At the PBEsol level, TaNbV2O10 [Pm] (remark: doubtful: it includes the strain energy of another functional's geometry) shows an energy of mixing from TaVO5 and NbVO5 in the Pmc21 structure of 0.047 meV/atom.